compound	system	theory	remark	result
gaseous Zr(NH2)2(NMe2)	name: diamido(dimethylamido)zirconium	ωB97X-D3(BJ)	-	shortest Zr-N distance (center to ligand) 2.027 Å; longest Zr-N distance (center to ligand) 2.050 Å; N-Zr-N angle 120 degrees
gaseous Zr(NEt2)4⁻	doublet, anion of: tetrakis(diethylamido)zirconium	ωB97X-D3(BJ)	more diffuse functions might bind the anion more; the ion is at best metastable	shortest Zr-N distance (center to ligand) 2.141 Å; longest Zr-N distance (center to ligand) 2.149 Å; smallest N-Zr-N angle 101 degrees; largest N-Zr-N angle 118 degrees
gaseous Zr(NMe2)2(OiPr)2	-	PBE0-D3(BJ)	-	shortest Zr-N distance (centre to ligand) 2.039 Å; longest Zr-N distance (centre to ligand) 2.050 Å; Zr-O distance (centre to ligand) 1.938 Å; intrinsic atomic orbital charge on the central Zr 1.49 e; Bader charge on the central Zr 2.51 e
gaseous Zr(NH2)2(NMe2)2⁺	doublet, cation of: diamidobis(dimethylamido)zirconium	ωB97X-D3(BJ)	-	shortest Zr-N distance (center to ligand) 1.989 Å; longest Zr-N distance (center to ligand) 2.253 Å; smallest N-Zr-N angle 96 degrees; largest N-Zr-N angle 117 degrees
gaseous Zr(NMe2)3(SMe)	-	PBE0-D3(BJ)	-	shortest Zr-N distance (centre to ligand) 2.022 Å; longest Zr-N distance (centre to ligand) 2.033 Å; Zr-S distance (centre to ligand) 2.493 Å; intrinsic atomic orbital charge on the central Zr 1.28 e; Bader charge on the central Zr 2.31 e
gaseous Zr(NMe2)4(thf)	thf: tetrahydrofuran	PBE0-D3(BJ)	-	shortest Zr-N distance (centre to ligand) 2.067 Å; longest Zr-N distance (centre to ligand) 2.078 Å; Zr-O distance (centre to ligand) 2.491 Å; intrinsic atomic orbital charge on the central Zr 1.39 e; Bader charge on the central Zr 2.44 e
gaseous Zr(NMe2)4(NCMe)	NCMe: acetonitrile	PBE0-D3(BJ)	-	shortest Zr-N distance (centre to ligand) 2.058 Å; longest Zr-N distance (centre to ligand) 2.524 Å; intrinsic atomic orbital charge on the central Zr 1.38 e; Bader charge on the central Zr 2.43 e
gaseous Zr(NH2)3(NMe2)⁻	doublet, anion of: triamido(dimethylamido)zirconium	ωB97X-D3(BJ)	more diffuse functions might bind the anion more; the ion is at best metastable	shortest Zr-N distance (center to ligand) 2.121 Å; longest Zr-N distance (center to ligand) 2.130 Å; smallest N-Zr-N angle 88 degrees; largest N-Zr-N angle 140 degrees